Compound, Space group, Case, measured, Theory, Result
calcite-type GaBO3, -, +3% biaxial strain parallel to (0001), -, PBE, "mean in-plane stress, positive in tension 12.66 GPa"
WTeO6, P4/mmm, -, -, PBEsol, shear modulus (Hill average) 133.1 GPa; Young's modulus (Hill average) 332.2 GPa; Poisson's ratio (Hill average) 0.248; longitudinal speed of sound in a polycrystal 7.998 km/s; transverse speed of sound in a polycrystal 4.631 km/s; elastic Debye temperature 640.7 K
ordered PbZr0.5Ti0.5O3, Amm2, -, -, PBE, energy of formation -2.43 eV per atom
monoclinic CsH2PO4, P21/m, -, "refractive index 1.524 (at 589 nm, greatest principal value, optical microscopy)", r²SCAN, mean electronic relative permittivity 2.337; long-wavelength refractive index (mean over directions) 1.529
ordered W0.5Mo0.5S1.5Se0.5, P3m1, +2% biaxial strain parallel to (0001), -, PBE+D3(BJ), volume 18.5 Å³ per atom
CrNb2S6, -, sheet, -, PBE, work function 5.73 eV
Ta3Nb2C5, C2/m, -, -, PET-OMat-S (machine-learned potential), bulk modulus 302 GPa
AuInSn, P3m1, -, -, PBE, density of states within about 0.2 eV of the Fermi level 0.420 states/eV per atom; mean Fermi velocity 10.48 10⁵ m/s